At the DFT (PBEsol) level, cubic Zn$_6$NAsBi$_2$ (Fm-3m) shows a V/N of 19 Å³/atom.

At the rev-vdW-DF2 level, In2Ga4TeS3Se2 (Cm) (+4.5% shear strain between [010] and [001]) shows an energy difference ΔE with respect to the unstrained lattice of 1.491 meV per atom and a tangential stress of 0.413 GPa.